Simulation summary

At the r2SCAN + Boltzmann transport with a constant mean free path level, Ti2Sn3 (Cmce) (r2SCAN structure, axes a < c < b) (remark: this method missed its lab check; the mean Hall coefficient's sign depends on the scattering that is assumed; the bands' parts of the mean Hall coefficient nearly cancel, so unequal scattering could change even its sign; so anisotropic that a polycrystal's value can lie far from the mean) shows an ordinary weak-field Hall coefficient at 295 K (negative if electron-like) (field along a) of 10.3 ×10⁻¹⁰ m³/C, an ordinary weak-field Hall coefficient at 295 K (negative if electron-like) (field along b) of 4.96 ×10⁻¹⁰ m³/C, an ordinary weak-field Hall coefficient at 295 K (negative if electron-like) (field along c) of -3.68 ×10⁻¹⁰ m³/C and an ordinary weak-field Hall coefficient at 295 K (negative if electron-like) (averaged over directions) of 3.86 ×10⁻¹⁰ m³/C.

At the r2SCAN + spin-orbit coupling + Boltzmann transport with a constant relaxation time level, Cu₄MgY (F4̄3m) (r2SCAN structure) (remark: the same calculation in r2SCAN missed its lab check on Hall coefficients for a constant mean free path) shows an ordinary weak-field Hall coefficient at 295 K (negative if electron-like) of -1.09 ×10⁻¹⁰ m³/C.

According to r2SCAN + Boltzmann transport with a constant relaxation time, InPbRh₃S₂ (R3̄m) (r2SCAN structure) (remark: this method missed its lab check on Hall coefficients for a constant mean free path; a component's sign depends on the scattering that is assumed; so anisotropic that a polycrystal's value can lie far from the mean) has an ordinary weak-field Hall coefficient at 295 K (negative if electron-like) (field along a) of 39.5 ×10⁻¹⁰ m³/C, an ordinary weak-field Hall coefficient at 295 K (negative if electron-like) (field along c) of 16.6 ×10⁻¹⁰ m³/C and an ordinary weak-field Hall coefficient at 295 K (negative if electron-like) (averaged over directions) of 31.9 ×10⁻¹⁰ m³/C.

According to HSE06 + Boltzmann transport with a constant relaxation time, Ba2Mg17 (R-3m) (r2SCAN structure) (remark: the same calculation in r2SCAN missed its lab check on Hall coefficients for a constant mean free path) has an ordinary weak-field Hall coefficient at 295 K (negative if electron-like) (field along a) of 2.69 ×10⁻¹⁰ m³/C, an ordinary weak-field Hall coefficient at 295 K (negative if electron-like) (field along c) of 7.56 ×10⁻¹⁰ m³/C and an ordinary weak-field Hall coefficient at 295 K (negative if electron-like) (averaged over directions) of 4.31 ×10⁻¹⁰ m³/C.

According to PBEsol + Boltzmann transport with a constant relaxation time, Cr3Si-type Mo₃Pt (r2SCAN structure) (remark: the same calculation in r2SCAN missed its lab check on Hall coefficients for a constant mean free path; the lattice has imaginary phonons at 295 K in one or more functionals) has an ordinary weak-field Hall coefficient at 295 K (negative if electron-like) of -1.21 ×10⁻¹⁰ m³/C.

According to LAK + Boltzmann transport with a constant relaxation time, AuIn₂Na (Cmcm) (r2SCAN structure, axes a < c < b) (remark: the same calculation in r2SCAN missed its lab check on Hall coefficients for a constant mean free path; the mean Hall coefficient's sign depends on the scattering that is assumed) has an ordinary weak-field Hall coefficient at 295 K (negative if electron-like) (field along a) of -4.25 ×10⁻¹⁰ m³/C, an ordinary weak-field Hall coefficient at 295 K (negative if electron-like) (field along b) of -0.597 ×10⁻¹⁰ m³/C, an ordinary weak-field Hall coefficient at 295 K (negative if electron-like) (field along c) of 2.27 ×10⁻¹⁰ m³/C and an ordinary weak-field Hall coefficient at 295 K (negative if electron-like) (averaged over directions) of -0.862 ×10⁻¹⁰ m³/C.

At the r2SCAN + Boltzmann transport with a constant mean free path level, BiLa₂N (P4/nmm) (r2SCAN structure) (remark: this method missed its lab check; without dispersion, so weakly bound layers or chains may lie too far apart; its Fermi surface is small, so slight doping could change this greatly; it has a gap, or nearly one, in some functional, so may be no metal; the bands' parts of the mean Hall coefficient nearly cancel, so unequal scattering could change even its sign) shows an ordinary weak-field Hall coefficient at 295 K (negative if electron-like) (field along a) of 309 ×10⁻¹⁰ m³/C, an ordinary weak-field Hall coefficient at 295 K (negative if electron-like) (field along c) of -948 ×10⁻¹⁰ m³/C and an ordinary weak-field Hall coefficient at 295 K (negative if electron-like) (averaged over directions) of -110 ×10⁻¹⁰ m³/C.

At the r2SCAN + Boltzmann transport with a constant mean free path level, AlLu₂Ni₂ (Immm) (r2SCAN structure, axes a < b < c) (remark: this method missed its lab check; the bands' parts of the mean Hall coefficient nearly cancel, so unequal scattering could change even its sign; so anisotropic that a polycrystal's value can lie far from the mean) shows an ordinary weak-field Hall coefficient at 295 K (negative if electron-like) (field along a) of -3.81 ×10⁻¹⁰ m³/C, an ordinary weak-field Hall coefficient at 295 K (negative if electron-like) (field along b) of 2.65 ×10⁻¹⁰ m³/C, an ordinary weak-field Hall coefficient at 295 K (negative if electron-like) (field along c) of 1.88 ×10⁻¹⁰ m³/C and an ordinary weak-field Hall coefficient at 295 K (negative if electron-like) (averaged over directions) of 0.240 ×10⁻¹⁰ m³/C.